Computed values

LAK + Landauer transport run on interstitial C in a bcc Mo Σ27 (1 -4 1)/(-11 -4 5) asymmetric GB with 35.4° misorientation, MLFF-screened site, rank 1 out of 67 counting from the most stable, areal solute concentration 0.79 atoms/nm² (remark: the same calculation in r2SCAN missed its lab check on pure metals' clean boundaries; the solute changed the boundary's structure) finished: impurity-induced excess boundary resistance (resistance × area) = 0.016 fΩ m², resistance–area product (RA) = 1.01 fΩ m², ⟨R⟩ for electrons impinging from the (1 -4 1) grain = 54.8 %, ⟨R⟩ for electrons impinging from the (-11 -4 5) grain = 53.9 %, Landauer conductance divided by cross-sectional area = 0.5366 ×10¹⁵ S/m²
optB88-vdW//rev-vdW-DF2 run on the reaction 3 RhCl(PF3)2(g) + 11/2 SiH3N(CH3)2(g) → Rh3Si4(s) + 6 PF3(g) + 11/2 CH3NCH2(g) + 3/2 SiCl2(g) + 11 H2(g) (remark: this method missed its lab check, putting depositions too far uphill) finished: electronic contribution to the reaction energy = 2.50 eV, ΔG_rxn (200 °C, each gas at 1 bar) = -8.66 eV, ΔG_rxn (300 °C, each gas at 1 bar) = -10.63 eV, ΔG_rxn (400 °C, each gas at 1 bar) = -12.60 eV
rev-vdW-DF2//r²SCAN+rVV10 run on otherwise H-terminated Si(110), reaction GeH2(g) → GeH2* (addition to dangling bonds; the Ge atom bridges the two sites) at two bonded surface atoms (bare Ge and bare Ge), 1.25 nm² slab cell (remark: not checked against measurements) finished: energy of reaction, from isolated reactants to product = -1.88 eV
rev-vdW-DF2 run on elementary step CH3OH* + * → CH2OH* + H* on Ir(211) (remark: not checked against measurements) finished: Δ_rE for separately adsorbed species = -0.79 eV
B3LYP-D4/C-PCM run on the intermediate in the aqueous cleavage of the In-Sb bond of In(OH)2(H2O)-SbH2 (a cluster model of InSb) by OH⁻, 3 further explicit waters, etchant at 1 mol/L, hydrolysis; at this point: with the bond broken and no new group other than water on the metal finished: length of the In–Sb bond to the leaving group = 4.386 Å
r²SCAN+rVV10//rev-vdW-DF2 run on loss of a C atom from CHC* to the Rh(211) surface, leaving CH* + C* (remark: not checked against measurements; the slab's lower magnetic state isn't used) finished: Δ_rE for separately adsorbed species = -0.16 eV
binary-encounter-Bethe (BEB) theory on Hartree-Fock orbitals with an ωB97M-V threshold run on gaseous SeH(iPr), name: hydrido(isopropyl)selenium (remark: not checked against measurements) finished: ⟨σ_ion v⟩ for Maxwellian electrons at kT_e = 2 eV = 5e-16 m³/s, ⟨σ_ion v⟩ for Maxwellian electrons at kT_e = 3 eV = 3.4e-15 m³/s, ⟨σ_ion v⟩ for Maxwellian electrons at kT_e = 5 eV = 2e-14 m³/s, ⟨σ_ion v⟩ for Maxwellian electrons at kT_e = 10 eV = 9.4e-14 m³/s
RPBE run on Al3Nb (space group #139), Ti_Al center, Al site, Wyckoff position 4d, Al3Ti-type (D0_22) (remark: not checked against measurements) finished: defect formation energy relative to the lowest-energy Ti site at the Al-rich limit where a native defect becomes spontaneous = 3.30 eV, defect formation energy relative to the lowest-energy Ti site at the Nb-rich limit where a native defect becomes spontaneous = 0.38 eV, ΔE_f relative to the most stable Ti site (midpoint chemical potentials) = 1.39 eV